hybrid DFT (HSE06) predicts that HgSbSe2I (space group C2/m) has a calculated minimum direct band gap of 1.912 eV.